Computed values

r2SCAN gives MgPd2Sn [I4/mmm] an enthalpy of formation of -0.65 eV atom⁻¹.
r2SCAN gives MgNiZnSi [P63mc] an enthalpy of formation of -0.29 eV atom⁻¹.
r2SCAN gives CoRh2IrS6 [R-3] an enthalpy of formation of -0.50 eV atom⁻¹.
r2SCAN predicts that BaGa2SiSe6 [P1] has an enthalpy of formation of -1.05 eV atom⁻¹.
PBEsol gives LaHoO2Te [P4/mmm] an enthalpy of formation of -3.03 eV atom⁻¹.
vdW-DF-cx predicts that CaGe3HCl5 [P3m1] has an enthalpy of formation of -1.14 eV atom⁻¹.
r2SCAN gives ScAlF6 [P312] an enthalpy of formation of -4.04 eV atom⁻¹.
r2SCAN+rVV10 gives CaBiI [P21/m] an enthalpy of formation of -1.21 eV atom⁻¹.
r2SCAN gives Li4Mg2AlSi [P-4m2] an enthalpy of formation of -0.17 eV atom⁻¹.
r2SCAN+rVV10 gives PdTa2Se6 [C2/m] an enthalpy of formation of -0.79 eV atom⁻¹.
r2SCAN predicts that Hf2PdH2 [I4/mmm] has an enthalpy of formation of -0.56 eV atom⁻¹.
optB86b-vdW gives LuOF [R-3m] an enthalpy of formation of -3.87 eV atom⁻¹.
r2SCAN gives Hf3ZrO4Se4 [R3] an enthalpy of formation of -2.62 eV atom⁻¹.
r2SCAN+rVV10 gives Cs3AsO4 [Pnma] an enthalpy of formation of -1.92 eV atom⁻¹. In experiments on Cs3AsO4 (phase not stated), the formation enthalpy is -1668.5 kJ/mol (298.15 K).
r2SCAN+rVV10 predicts that HgCd2Br6 [C2/m] has an enthalpy of formation of -0.87 eV atom⁻¹.
r2SCAN gives cubic RbCaF3 an enthalpy of formation of -3.72 eV atom⁻¹.